compound & system & method & remark & result \\
\hline
alpha-GaN & complex of a Ca atom occupying a Ga lattice site and a F atom occupying a N lattice site ($\mathrm{Ca_{Ga}}$–$\mathrm{F_{N}}$), ground-state structure at each charge state q & DD-r2SCAN & not checked against measurements & relaxation volume (charge -1, Fermi level at the valence band top) 14.0 Å³; relaxation volume (charge -1, Fermi level at the conduction band bottom) 8.0 Å³; slope of the formation energy with tensile biaxial strain in the (001) plane (charge -1, Fermi level at the valence band top) -167 meV/%; slope of the formation energy with tensile strain under uniaxial stress along [100] (charge -1, Fermi level at the valence band top, minimum over orientations) -92 meV/%; slope of the formation energy with tensile strain under uniaxial stress along [100] (charge -1, Fermi level at the valence band top, maximum over orientations) -19 meV/% \\
zincblende GaP & Sn atom occupying a P lattice site ($\mathrm{Sn_{P}}$), ground-state structure at each charge state q & HSE06 & the spin is unsure; not checked against measurements & relaxation volume (charge +1, Fermi level at the valence band top) 16.9 Å³; relaxation volume (charge +1, Fermi level at the conduction band bottom) 13.7 Å³; slope of the formation energy with tensile biaxial strain in the (001) plane (charge +1, Fermi level at the valence band top) -106 meV/%; slope of the formation energy with tensile strain under uniaxial stress along [110] (charge +1, Fermi level at the valence band top, minimum over orientations) -75 meV/%; slope of the formation energy with tensile strain under uniaxial stress along [110] (charge +1, Fermi level at the valence band top, maximum over orientations) -29 meV/% \\